First-principles data

Calculations on ordered Mg₀.₂Zn₀.₈Se in R3m with PBEsol (remark: doubtful) yield a lattice contribution to the c-axis thermal conductivity at 300 K of 9.308 W/(m·K).
Calculations on MgCN2 in R-3m (-3% uniaxial strain along [11-20]) with r2SCAN (remark: doubtful) yield a lattice contribution to the c-axis thermal conductivity at 300 K of 32.62 W/(m·K).
Calculations on ordered Sn₀.₁₂₅Si₀.₈₇₅ in R3m with PBEsol (remark: doubtful) yield a lattice contribution to the c-axis thermal conductivity at 300 K of 13.90 W/(m·K).
With r2SCAN, we obtain for SrAl₂TiO₆ in R3̄ (remark: doubtful) a lattice contribution to the c-axis thermal conductivity at 300 K of 4.874 W/(m·K).
With r2SCAN, we obtain for MgZrN₂ in R3̄m ((0001) in-plane biaxial strain of -3%) (remark: doubtful: two programs disagree under PBEsol) a lattice contribution to the c-axis thermal conductivity at 300 K of 17.35 W/(m·K).
Calculations on ZrSiC₂ in P3m1 (7.5 GPa) with PBEsol (remark: doubtful: two programs disagree under PBEsol) yield a lattice contribution to the c-axis thermal conductivity at 300 K of 17.07 W/(m·K).
Calculations on AgLi₂AsS₄ in I4̄2m with r2SCAN (remark: doubtful) yield a lattice contribution to the c-axis thermal conductivity at 300 K of 1.445 W/(m·K).
Calculations on Mg₄CdZnO₆ in P3̄m1 (-2.4% uniaxial strain parallel to [0001]) with r2SCAN (remark: doubtful: the k-mesh, or the interpolation on it, may be too coarse) yield a lattice contribution to the c-axis thermal conductivity at 300 K of 7.637 W/(m·K).